Computed values

Within PBEsol, MoRu (P6̄m2) (under uniaxial strain of -1% in the [112̄0] direction) is found to have a density of states within about 0.2 eV of the Fermi level of 0.883 states/eV per atom, a mean Fermi velocity of 5.151 10⁵ m/s, an energy relative to the unstrained cell of 1.401 meV/atom and a uniaxial stress, positive in tension of -3.317 GPa.